compound; system; theory; result
gaseous TaH2F3; name: trifluorodihydridotantalum; ωB97M-V//ωB97X-D3(BJ); "H(1s) character of the hole left by vertical ionisation 56 %; Ta(5d) character of the hole left by vertical ionisation 25 %; F(2p) character of the hole left by vertical ionisation 14 %; rms radius of the orbital vacated by ionization without geometry relaxation 1.7 Å"
gaseous LaH(OMe)2; name: hydridodimethoxolanthanum; ωB97M-V//ωB97X-D3(BJ); "H(1s) character of the hole left by vertical ionisation 65 %; La(5d) character of the hole left by vertical ionisation 12 %; La(6s) character of the hole left by vertical ionisation 10 %; O(2p) character of the hole left by vertical ionisation 7 %; rms radius of the orbital vacated by ionization without geometry relaxation 1.6 Å"